Calculated properties

Crystal, Space group, Functional, Calculated smallest direct gap [eV]
AgCuS3Th, Cmcm, HSE06, 2.787